Calculated properties

| formula | system | functional | Mn 3d character of the added electron's orbital in the dissociated anion [%] | C 2p character of the added electron's orbital in the dissociated anion [%] | O 2p character of the added electron's orbital in the dissociated anion [%] | excess-electron MO character beyond the occupied free-atom AO shells in the dissociated anion [%] | rms radius of the added electron's orbital after fragmentation of the anion [Å] |
|---|---|---|---|---|---|---|---|
| gaseous MnCp(C2H4)(CO)2 | name: dicarbonyl(cyclopentadienyl)(ethylene)manganese | ωB97M-V//ωB97X-D3(BJ) | 39 | 37 | 20 | 4 | 1.8 |